First-principles data

Ca2MgAg4Al3 (space group P-4m2), Ti substituting for Ca, 25% Ti
functional: PBEsol
remark: doubtful: the result may have an error that comes from the set-up or the analysis
mean distance from the doped site to its 16 nearest neighbours: 3.254 Å